The reaction SiCl2(g) + H* → SiHCl2* (insertion in a surface bond) at a surface Ge atom next to Ge on H-terminated Si(001)-(2×1) (2.36 nm² supercell) was studied in r2SCAN+rVV10, where its new Si-Ge bond length in the product equals 2.38 Å and its new Si-H bond length in the product equals 1.48 Å. Within r2SCAN+rVV10, the reaction SiH2Cl2(g) → SiH2Cl* + Cl* (dissociative adsorption) at the two atoms of one dimer (bare Ge and bare Ge) on otherwise H-covered Ge(001)-2×1 (2.56 nm² cell) is found to have a new Si-Ge bond length in the product of 2.37 Å and a new Cl-Ge bond length in the product of 2.20 Å.